Relaxed structures from a DFT study of these cases:
- H2 adsorbed on amorphous WO3 with 4.1 OH per nm² (a model of tungsten's native oxide), carrying the product of O-H* + RuCp2 → O-Ru(C5H5)* + CpH
- the reaction Ru(C5H5)* + H2 → RuH* + CpH on amorphous WO3 with 4.1 OH per nm² (a model of tungsten's native oxide), carrying the product of O-H* + RuCp2 → O-Ru(C5H5)* + CpH
- the reaction Ru(C5H5)* + H2 → RuH(C5H5)* + H* (with that H on an atom that held the fragment) on amorphous WO3 with 4.1 OH per nm² (a model of tungsten's native oxide), carrying the product of O-H* + RuCp2 → O-Ru(C5H5)* + CpH

They can include metastable forms and reference structures, such as a clean host or a free molecule. Learned potentials proposed many of the starting structures, and made any amorphous part.

A slab (C5H12O75RuW24), relaxed in r2SCAN+rVV10 with the first 41 atoms held:
117
Lattice="13 0 0 -6.5 11.2583 0 0 0 27.5" pbc="T T F"
O 9.265 6.312 6
O 4.03 7.802 6.834
O 5.082 1.396 6.901
O 6.802 7.093 6.996
W 8.525 6.497 7.505
O 9.619 2.319 7.848
W 5.19 7.299 7.954
O -4.59 11.031 8.09
O 8.461 4.839 8.161
O -3.351 7.589 8.39
W 5.209 1.922 8.495
O -0.436 8.037 8.542
O 4.078 3.421 8.591
O 6.772 2.964 8.651
O 0 2.267 8.779
O 4.562 5.848 8.786
O 1.914 5.646 9.039
W 8.707 3.062 9.056
O 5.324 8.605 9.173
O 6.236 0.538 9.312
O -2.498 9.728 9.434
O 3.776 1.086 9.534
O 7.17 6.813 9.628
W -1.751 8.041 9.59
W 3.144 4.679 9.686
W -3.952 10.958 9.659
O -5.116 9.355 10.006
O -2.032 6.262 10.066
O 8.383 1.628 10.191
O 9.856 3.882 10.182
O 2.038 3.284 10.321
W 0.402 2.379 10.408
O 1.269 0.734 10.642
O -0.513 4.042 10.75
W 6.707 8.163 10.662
W 7.045 0.512 11.014
O 11.819 1.503 11.228
O 2.555 7.682 11.188
O 1.342 10.29 11.179
O 3.686 5.254 11.292
O -0.996 8.367 11.286
O 5.669 9.843 11.273
W -1.934 4.932 11.427
O 5.285 7.31 11.64
O 5.397 0.125 11.765
O -3.487 10.363 11.781
O 9.223 5.681 12.033
O 7.766 7.868 12.2
W 5.16 11.238 12.214
O -1.002 6.107 12.42
W 3.56 7.047 12.388
O 7.214 1.716 12.492
O 3.248 1.643 12.612
O 0.574 2.632 12.71
O 3.494 11.034 12.724
O 10.663 3.713 12.751
W 3.893 0.112 12.949
W -0.705 8.132 13.173
O 2.23 6.172 13.439
W 8.739 6.771 13.362
O -2.712 7.645 13.371
O 0.99 8.751 13.429
O 3.618 8.532 13.517
O 6.212 11.156 13.622
O -1.393 9.629 13.739
O 2.509 3.735 14.135
O 7.209 5.908 14.087
O 4.511 5.958 14.119
O 5.305 0.924 14.234
W 6.78 1.923 14.32
O 7.944 0.079 14.408
O 8.695 2.843 14.384
W 0.765 3.143 14.373
O 6.058 3.506 14.396
W 2.464 9.865 14.363
O -3.689 10.89 14.532
O 11.209 1.886 14.581
W 10.229 3.664 14.646
O -0.672 4.244 14.637
O 9.709 5.395 14.619
H -0.745 6.048 14.597
O -0.54 6.996 14.756
O 8.275 8.175 14.875
W 2.814 5.399 15.121
O 4.088 10.638 15.238
O 0.666 1.655 15.374
W 5.924 5.618 15.445
W 11.93 0.531 15.613
W -4.596 9.775 15.635
O 2.161 9.225 15.908
O 1.977 6.657 16.025
O 1.443 4.256 16.104
O 6.771 10.44 16.134
O 7.073 1.848 16.224
O 4.224 4.941 16.233
O 6.02 7.116 16.229
H 0.483 8.84 16.435
O 10.384 3.522 16.503
H -0.354 8.817 16.476
H 7.645 1.161 16.583
H 0.788 4.811 16.575
H 6.997 3.636 16.671
O 6.916 4.612 16.662
Ru 0.028 7.15 16.856
H 10.742 2.73 16.964
O -3.666 9.581 17.049
O 11.502 1.157 17.16
H -2.609 6.037 17.246
C -1.713 6.307 17.786
H -0.577 4.373 17.858
C -0.596 5.437 18.04
H -2.092 8.433 18.321
C -1.437 7.576 18.361
C 0.388 6.214 18.745
H 1.373 5.874 19.032
C -0.123 7.523 18.951
H 0.39 8.333 19.445

A slab (C5H10O75RuW24), relaxed in r2SCAN+rVV10 with the first 41 atoms held:
115
Lattice="13 0 0 -6.5 11.2583 0 0 0 27.5" pbc="T T F"
O 9.265 6.312 6
O 4.03 7.802 6.834
O 5.082 1.396 6.901
O 6.802 7.093 6.996
W 8.525 6.497 7.505
O 9.619 2.319 7.848
W 5.19 7.299 7.954
O -4.59 11.031 8.09
O 8.461 4.839 8.161
O -3.351 7.589 8.39
W 5.209 1.922 8.495
O -0.436 8.037 8.542
O 4.078 3.421 8.591
O 6.772 2.964 8.651
O 0 2.267 8.779
O 4.562 5.848 8.786
O 1.914 5.646 9.039
W 8.707 3.062 9.056
O 5.324 8.605 9.173
O 6.236 0.538 9.312
O -2.498 9.728 9.434
O 3.776 1.086 9.534
O 7.17 6.813 9.628
W -1.751 8.041 9.59
W 3.144 4.679 9.686
W -3.952 10.958 9.659
O -5.116 9.355 10.006
O -2.032 6.262 10.066
O 8.383 1.628 10.191
O 9.856 3.882 10.182
O 2.038 3.284 10.321
W 0.402 2.379 10.408
O 1.269 0.734 10.642
O -0.513 4.042 10.75
W 6.707 8.163 10.662
W 7.045 0.512 11.014
O 11.819 1.503 11.228
O 2.555 7.682 11.188
O 1.342 10.29 11.179
O 3.686 5.254 11.292
O -0.996 8.367 11.286
O 5.684 9.857 11.285
W -1.925 4.942 11.445
O 5.28 7.329 11.655
O 5.399 0.134 11.764
O -3.486 10.372 11.781
O 9.248 5.711 12.042
O 7.783 7.883 12.191
W 5.132 11.236 12.222
O -0.996 6.111 12.44
W 3.555 7.037 12.39
O 7.226 1.717 12.492
O 3.268 1.666 12.563
O 3.471 10.968 12.717
O 0.562 2.641 12.772
O 10.663 3.726 12.773
W 3.889 0.135 12.943
W -0.686 8.18 13.158
O 0.993 8.819 13.278
O 2.284 6.064 13.43
W 8.756 6.803 13.367
O -2.678 7.641 13.447
O 3.555 8.478 13.58
O -1.405 9.663 13.73
O 6.133 11.137 13.67
O 4.588 5.911 14.102
O 7.253 5.911 14.08
O 5.305 0.948 14.226
W 6.794 1.927 14.312
O 2.549 3.589 14.267
O 7.977 0.117 14.402
O 8.686 2.89 14.394
W 0.748 3.135 14.439
O 6.089 3.518 14.378
W 2.41 9.852 14.385
O -3.736 10.951 14.511
O 11.079 1.804 14.629
O 9.713 5.428 14.646
W 10.222 3.707 14.675
O -0.725 4.2 14.687
H -0.676 6.214 14.76
O -0.361 7.137 14.777
O 8.238 8.227 14.842
W 2.949 5.309 15.09
O 0.55 1.662 15.431
W 5.999 5.564 15.45
O 3.956 10.515 15.366
W 11.815 0.486 15.648
W -4.644 9.824 15.609
O 1.657 9.082 15.753
O 2.336 6.677 16.008
O 1.383 4.405 16.068
O 6.709 10.438 16.142
O 7.084 1.839 16.221
O 4.344 4.782 16.191
O 6.033 7.056 16.255
O 10.376 3.552 16.532
H 0.789 5.033 16.519
H 7.656 1.151 16.574
H 7.133 3.609 16.649
O 7.042 4.585 16.641
Ru 0.654 7.616 16.73
H 10.734 2.773 17.005
O -3.699 9.621 17.01
H -2.178 7.312 17.091
O 11.429 1.107 17.202
C -1.268 7.432 17.661
H -1.121 9.647 17.818
C -0.696 8.679 18.028
H -0.645 5.312 18.06
C -0.415 6.367 18.108
C 0.721 6.981 18.744
C 0.546 8.399 18.696
H 1.245 9.129 19.075
H 1.569 6.463 19.166
